Task: estimate the r2SCAN+rVV10 result for the cesium neptunium sulfide Cs<sub>4</sub>NpS<sub>4</sub> [I-42m].
Answer: formation energy -1.49 eV per atom

Task: estimate the r2SCAN result for the Ti-W-Mn compound TiW<sub>2</sub>Mn [P4/nmm].
Answer: formation energy -0.01 eV per atom

Q: What does r2SCAN+rVV10 give for BiAsN [C2/m]?
A: The formation energy is 0.09 eV per atom.

Q: What does r2SCAN give for the silver sulfide AgS<sub>2</sub> [Pa-3]?
A: The formation energy is -0.08 eV per atom.

Task: estimate the r2SCAN result for the W-Fe-Al compound WFe<sub>4</sub>Al [F-43m].
Answer: formation energy 0.04 eV per atom

Q: What does r2SCAN give for Mg2FeIrAs2 [P-1]?
A: The formation energy is -0.37 eV per atom.

Q: What does r2SCAN give for BaGeSi<sub>3</sub>O<sub>9</sub> [P-6c2]?
A: The formation energy is -2.87 eV per atom.

Q: What does r2SCAN give for La2Ni2Ga [Cmmm]?
A: The formation energy is -0.43 eV per atom.

Q: What does r2SCAN give for Zr<sub>5</sub>Ge<sub>2</sub>As [I4/mcm]?
A: The formation energy is -0.91 eV per atom.

Q: What does r2SCAN+rVV10 give for RbSrSbCl<sub>6</sub> [P312]?
A: The formation energy is -1.93 eV per atom.

Q: What does r2SCAN give for the Mg-Pd-Ag compound MgPd<sub>2</sub>Ag<sub>6</sub> [C2/m]?
A: The formation energy is -0.16 eV per atom.

Q: What does r2SCAN+rVV10 give for UO<sub>2</sub>(C<sub>2</sub>O<sub>4</sub>)·3H<sub>2</sub>O [P2<sub>1</sub>/c]?
A: The formation energy is -1.57 eV per atom.

Q: What does r2SCAN give for the Sc-Zr-Ga compound Sc<sub>5</sub>ZrGa<sub>6</sub> [Cmmm]?
A: The formation energy is -0.60 eV per atom.

Task: estimate the r2SCAN+rVV10 result for the thallium plutonium sulfide Tl<sub>4</sub>PuS<sub>4</sub> [C2/m].
Answer: formation energy -0.94 eV per atom

Task: estimate the r2SCAN+U+rVV10 result for CsCu2TcI8 [C2/m].
Answer: formation energy -0.48 eV per atom

Q: What does r2SCAN+rVV10 give for the cesium gallium plutonium bromide Cs<sub>3</sub>GaPu<sub>2</sub>Br<sub>9</sub> [P-3m1]?
A: The formation energy is -1.79 eV per atom.